NbMo3S8 (R3m) by rev-vdW-DF2 (remark: doubtful: it includes the strain energy of another functional's geometry) → E_mix (ref. MoS2 and NbS2, both R3m) -1.452 meV/atom